Computed values

Compound, System, Theory, Remark, Result
Cl-terminated Si(001)-(2×1) under +3.0% in-plane strain, "reaction H(g) + Cl* → HCl(g) (abstraction by a radical) at a surface Si atom, in-plane supercell area 2.51 nm²", HSE06-D3(BJ)//r²SCAN+rVV10 with a ωB97M-V cluster correction, r2SCAN+rVV10 missed its lab check on barriers, "activation barrier (from the adsorbed state) 0.51 eV; transition-state energy (relative to the separated reactants) 0.52 eV; reverse barrier (from the adsorbed products) 1.06 eV; overall barrier (largest rise from any state to a later one, desorption included) 0.52 eV"
amorphous SiO2 (4.1 OH/nm²), "etch step (*O)3Si(OH) + HCl(g) → (*O)2SiCl(OH) + *OH (HCl breaking the Si-O back bond), starting geometry around one Si atom: Si-O bonds of 1.59, 1.61, 1.64 and 1.65 Å, in a cell of 1.45 nm²", ωB97M-V//r²SCAN+rVV10, "r2SCAN+rVV10 missed its lab check on barriers; one patch of a glass that a learned potential made; one site of one small amorphous model; the surface is metastable, as it has a lower form", activation barrier (from the adsorbed state) 1.22 eV; transition-state energy (relative to the separated reactants) 0.81 eV; reverse barrier 0.27 eV
bare Pt(111), "reaction Mo(NtBu)2(NMe2)2 → C12H29MoN4* + H* (by C-H scission; Mo(NtBu)2(NMe2)2 = bis(tert-butylimido)bis(dimethylamido)molybdenum), 1.07 nm² cell", rev-vdW-DF2//r²SCAN+rVV10, r2SCAN+rVV10 missed its lab check on barriers; its electronic state is in doubt, activation barrier (from the adsorbed state) 0.72 eV; transition-state energy (relative to the separated reactants) -2.24 eV
bare GaAs(001)-c(4×4) (β structure), "reaction 2 As (top layer) → As2(g) + a dimer vacancy (desorption of a group V dimer) at the two atoms of one dimer (bare As and bare As), central member of a block of dimers, supercell area 1.28 nm²", r²SCAN+rVV10, not checked against measurements; for the first to leave a perfect terrace; no saddle was found, activation barrier 4.65 eV
wurtzite-phase ZnO(0001) ALD starting surface with 5.6 bridging hydroxyls (OH) per nm², "reaction O-H* + ZnMe2 → O-ZnMe* + CH4 (first ligand exchange), in-plane supercell area 1.08 nm²", HSE06-D3(BJ)//r²SCAN+rVV10, r2SCAN+rVV10 missed its lab check on barriers; a higher saddle may lie on the way; the polar slab has an unscreened field; the saddle covers only a later part of the step, activation barrier (from the start of the path) 0.55 eV; transition-state energy (relative to the separated reactants) -0.68 eV; reverse barrier (from the adsorbed products) 0.90 eV
(0001)-oriented β-Si3N4 surface functionalized with chlorine at 6.0 atoms/nm² and NH at 6.0 groups/nm², "reaction Cl* + SiMe3(NMe2) → NMe2* + SiMe3Cl (SiMe3(NMe2) = (dimethylamino)trimethylsilane), in-plane cell area 1.50 nm²", ωB97M-V//r²SCAN+rVV10, r2SCAN+rVV10 missed its lab check on barriers; the saddle covers only part of the step, activation barrier (from the adsorbed state) 3.74 eV; transition-state energy (relative to the separated reactants) 3.28 eV
clean AlN(0001)-(2×2) surface with Al adatoms, "reaction H2(g) → H* + H* (dissociative adsorption; H goes to the Al rest atom and H to the Al adatom) at an adatom and the nearest rest atom (bare Al and bare Al), A_cell = 1.00 nm²", HSE06-D3(BJ)//r²SCAN+rVV10, r2SCAN+rVV10 missed its lab check on barriers, activation barrier (from the adsorbed state) 0.13 eV; transition-state energy (relative to the separated reactants) -0.25 eV; reverse barrier 1.32 eV
OH-terminated amorphous TiO2 (4.1 OH nm⁻²), "reaction C6H6N* + H2 → aniline + H* at a full inhibitor layer of aniline (bound by aniline + OH* → C6H6N* + H2O; 2.7 per nm²), in-plane cell area 1.46 nm²", HSE06-D3(BJ)//r²SCAN+rVV10, r2SCAN+rVV10 missed its lab check on layers' densities and losses; one patch of a glass that a learned potential made, activation barrier (from the adsorbed state) 1.15 eV; transition-state energy (relative to the separated reactants) 0.98 eV; reaction energy (from the separated reactants to the adsorbed products) 0.18 eV; reaction energy (from the separated reactants to the separated products) 1.47 eV; desorption energy of the gaseous product 1.29 eV
"clean Si0.75Ge0.25(001)-2×1, strained to the lattice of Si (−1.0%)", "reaction PH3(g) → PH2* + H* (dissociative adsorption) at the two atoms of one dimer (bare Ge and bare Ge), 2.36 nm² cell", r²SCAN+rVV10, this method missed its lab check on barriers; one random arrangement of the alloy; the adsorbed state is at another site, activation barrier (from the adsorbed state) 1.10 eV
amorphous Al2O3 with 7.2 F per nm², "reaction F* + aniline → NHPh* + HF, 1.11 nm² cell", HSE06-D3(BJ)//r²SCAN+rVV10, r2SCAN+rVV10 missed its lab check on barriers; includes a rearrangement of the surface; one patch of a glass that a learned potential made; the slab has a lower form, activation barrier (from the adsorbed state) 2.25 eV
(0001) surface of ruthenium carrying 1.0 F per nm² on the terrace, "etch step *Ru + *F → RuF(g) (the Ru is an adatom, and takes F from the terrace), 1.01 nm² slab cell", r²SCAN+rVV10, not checked against measurements; the saddle may be that of another motion, activation barrier 0.20 eV; reverse barrier (from the adsorbed products) 0.08 eV
"hydroxylated monoclinic ZrO2(-111), with 4.5 bridging OH per nm²", "reaction C6H6N* + H2 → aniline + H* at a full inhibitor layer of aniline (bound by aniline + OH* → C6H6N* + H2O; 2.3 per nm²), 1.33 nm² cell", ωB97M-V//r²SCAN+rVV10, r2SCAN+rVV10 missed its lab check on layers' densities and losses, activation barrier (from the adsorbed state) 1.02 eV; transition-state energy (relative to the separated reactants) 0.93 eV; reaction energy (from the separated reactants to the adsorbed products) 0.54 eV; reaction energy (from the separated reactants to the separated products) 1.80 eV; desorption energy of the gaseous product 1.27 eV
amorphous HfO2 with 6.7 F per nm², "etch step *HfF4 + *O + HF(g) + HF(g) → *HfF4-F + *O-H + HF(g) (HF splitting its H-F bond over HfF4 and O, with a second HF as the proton's relay), at a site where one Hf atom starts bonded to O at 1.96, O at 2.03, O at 2.03, F at 2.16, F at 2.18, F at 2.25, F at 2.43 Å, 1.19 nm² cell", ωB97M-V//r²SCAN+rVV10, "not checked against measurements; a barrierless path may exist; a higher saddle may lie on the way; one patch of a glass that a learned potential made; one site of one small amorphous model; the saddle covers only a later part of the step; the saddle may be that of another motion; the surface is metastable, as it has a lower form", activation barrier (from the start of the path) 0.54 eV; transition-state energy (relative to the separated reactants) -1.64 eV
"Ge(100)-(2×1), with one H on each dimer atom", "etch step (*Ge)2(*GeH)GeF + HCl(g) → (*Ge)2GeClF + *GeH2 (HCl breaking the Ge-Ge dimer bond), 1.28 nm² cell", r²SCAN+rVV10, this method missed its lab check on barriers, activation barrier (from the adsorbed state) 1.41 eV; transition-state energy (relative to the separated reactants) 1.05 eV; reverse barrier 1.86 eV
uncovered W(110) surface, "reaction RuO4 → RuO3* + O* (dissociative adsorption), in-plane supercell area 1.13 nm²", rev-vdW-DF2//r²SCAN+rVV10, r2SCAN+rVV10 missed its lab check on barriers; a higher saddle may lie on the way; a lower path may exist; a structure isn't fully relaxed; its electronic state is in doubt; other bonds change too; the path was followed in a higher electronic state; the saddle covers only a later part of the step, activation barrier (from the start of the path) 3.52 eV
Si(001)-(2×1):H with one Ge atom at the nearest non-bonded equivalent top-layer site to the reaction site, "reaction H* + H* → H2(g) (recombinative desorption) at the two atoms of one dimer (Si-H and Si-H), in-plane supercell area 2.36 nm²", rev-vdW-DF2//r²SCAN+rVV10, r2SCAN+rVV10 missed its lab check on barriers, activation barrier 2.52 eV; reverse barrier (from the adsorbed products) 0.61 eV
otherwise H-passivated 4H-SiC(11-20), "reaction SiH4(g) → SiH3* + H* (dissociative adsorption; SiH3 goes to the C atom and H to the Si atom) at two bonded surface atoms (bare Si and bare C), in-plane supercell area 1.07 nm²", rev-vdW-DF2//r²SCAN+rVV10, r2SCAN+rVV10 missed its lab check on barriers, activation barrier (from the adsorbed state) 0.18 eV; transition-state energy (relative to the separated reactants) -0.17 eV; reverse barrier 2.37 eV; overall barrier (largest rise from any state to a later one) 0.18 eV
amorphous InGaZnO4 with an unpassivated surface, "etch step *In + *OH + HBr(g) → *In-Br + H2O(g) (HBr turning OH into H2O, with its Br going to In; once the site has reacted with 1 HBr), 1.16 nm² slab cell", ωB97M-V//r²SCAN+rVV10, not checked against measurements; one patch of a glass that a learned potential made; the reference surface relaxed to a lower form, activation barrier (from the adsorbed state) 0.45 eV; transition-state energy (relative to the separated reactants) -0.11 eV
"amorphous WO3 surface bearing 4.1 OH groups per square nanometer, a model of the native oxide on W metal", "reaction O-H* + HfCp2Cl2 → O-Hf(C5H5)Cl2* + CpH (HfCp2Cl2 = dichlorobis(cyclopentadienyl)hafnium), in-plane cell area 1.46 nm²", r²SCAN+rVV10, this method missed its lab check on barriers; a lower path may exist; one patch of a glass that a learned potential made, activation barrier (from the adsorbed state) 1.29 eV; transition-state energy (relative to the separated reactants) 0.28 eV
bare TiN(100), "reaction [C2H3O2]* + MoOF4 → F* + [C2H3O2]MoOF3* at a full inhibitor layer of acetic acid (bound by AcOH → C2H3O2* + ½ H2; 5.6 per nm²), 1.78 nm² cell", rev-vdW-DF2//r²SCAN+rVV10, "not checked against measurements; its electronic state is in doubt; the adsorbed precursor is ionized, so this holds only at about one per cell", activation barrier (from the adsorbed state) 0.75 eV
uncovered Al(111) surface, "reaction MoCl4* → MoCl3* + Cl* (further dissociation; following MoCl5 → MoCl4* + Cl*; the grafted Mo is bonded to four Al of the surface), in-plane supercell area 1.10 nm²", RPBE//r²SCAN+rVV10, not checked against measurements; a higher saddle may lie on the way; other bonds change too; the saddle covers only part of the step; the saddle may be that of another motion, activation barrier 0.45 eV; reverse barrier 0.09 eV
amorphous SiOCN with 11 at.% H (Si40O40N18C10H14 model), "reaction Si-N + NH3 → Si-NH2 + H-N of one molecule with one Si-N bond, reaction at the bond whose TS lies lowest of those examined", rev-vdW-DF2 on r²SCAN+rVV10 geometries, "barely checked against measurements; the glass is a bond-switching model; probably about 0.2 eV too low, to judge by coupled cluster on molecules; includes the molecule's move from another atom, where it may react more easily", activation barrier (from the molecule's lowest state beside the bond) 0.76 eV
"amorphous MoO3 with an OH density of 4.1 nm⁻², as a model of native Mo oxide", "reaction O-H* + MoO2Cl2 → O-MoO2Cl* + HCl, in-plane cell area 1.46 nm²", optB88-vdW//r²SCAN+rVV10, "r2SCAN+rVV10 missed its lab check on barriers; from a constrained structure, not a true saddle; one patch of a glass that a learned potential made", activation barrier (from the adsorbed state) 0.94 eV; transition-state energy (relative to the separated reactants) 0.00 eV
glassy Hf2Si2O5N2, "reaction Hf-N + NH3 → Hf-NH2 + H-N of one molecule with one Hf-N bond, reaction at the bond whose TS lies lowest of those examined", r²SCAN on r²SCAN+rVV10 geometries, "barely checked against measurements; a learned potential made the glass; probably about 0.2 eV too low, to judge by coupled cluster on molecules; the search is unsure in glasses with a metal; the attacked bond doesn't fully break; a higher saddle may lie on the way; includes the molecule's move from another atom, where it may react more easily", activation barrier (from the molecule's lowest state beside the bond) 1.17 eV
Cu2O(100) with 5.6 bridging OH per nm² (a model of copper's native oxide), "reaction Ru(PhEt)(Et-chd) → Ru(PhEt)* + Et-chd (Ru(PhEt)(Et-chd) = (1-ethyl-1,4-cyclohexadiene)(ethylbenzene)ruthenium), 1.43 nm² cell", HSE06-D3(BJ)//r²SCAN+rVV10, r2SCAN+rVV10 missed its lab check on barriers; a higher saddle may lie on the way; a lower path may exist; crowded by its periodic images, activation barrier (from the adsorbed state) 2.52 eV
glassy Al2SiO5, "reaction Si-O + NH3 → Si-NH2 + H-O of one molecule with one Si-O bond, at one 1.57 Å bond chosen for a low-energy saddle point, where the Si under attack has 4 O neighbours and the leaving O has 1 Si and 1 Al, its other bond lying at 147° to this one", rev-vdW-DF2 on r²SCAN+rVV10 geometries, "barely checked against measurements; a learned potential made the glass; other bonds change too; probably about 0.2 eV too low, to judge by coupled cluster on molecules; the search is unsure in glasses with a metal; includes the molecule's move from another atom, where it may react more easily; the attacked bond doesn't fully break", activation barrier (from the molecule's lowest state beside the bond) 1.40 eV
Nb(110) with 0.8 F per nm² on its terrace, "etch step *NbOF2 + *F → NbOF3(g) (the Nb is an adatom, and takes F from the terrace), 1.23 nm² cell", RPBE//r²SCAN+rVV10, not checked against measurements; its electronic state is in doubt; the saddle may be that of another motion, "activation barrier 0.48 eV; overall barrier (largest rise from any state to a later one, desorption included) 1.82 eV"